Computed values

Formula  Symmetry  Theory  Result
MnIrB  Pmc21  r2SCAN  theoretical density 12.41 g/cm3; energy relative to competing phases 35 meV/atom; cohesion energy 5.92 eV per atom; D(E<sub>F</sub>) 0.30 per eV per atom
monoclinic Au<sub>5</sub>BO<sub>4</sub>  P2/c, no. 13  r2SCAN  average volume per atom 14 Å3/atom